Crystal & Symmetry & Case & Theory & Largest atomic shift in the host crystal [Å] \\
\hline
tetragonal Sn3ZnPt4Ca2 & P-4m2, No. 115 & neutral Zn interstitial, supercell of 30 atoms & r²SCAN & 1.710 \\
monoclinic MnScF5 & C2/c, No. 15 & neutral F interstitial, supercell of 28 atoms & r²SCAN & 1.773 \\
rhombohedral NbBiSr2O6 & R3, No. 146 & neutral O vacancy (4-fold site), supercell of 30 atoms & r²SCAN & 0.352 \\
orthorhombic Cs2As3 & Fmmm, No. 69 & neutral As interstitial, supercell of 30 atoms & r²SCAN & 1.416 \\
orthorhombic Ni2CoRb2S4 & Fmmm, No. 69 & neutral H interstitial, supercell of 36 atoms & r²SCAN & 0.179 \\
ZnIn5Te8 & C2 & neutral Zn interstitial, 28-atom cell & r²SCAN & 1.659 \\
tetragonal Sc4GeSe3 & I4/mmm, No. 139 & neutral N interstitial, supercell of 32 atoms & r²SCAN & 0.370 \\
rutile-type ZrO2 & - & neutral O interstitial, supercell of 24 atoms & r²SCAN & 0.713 \\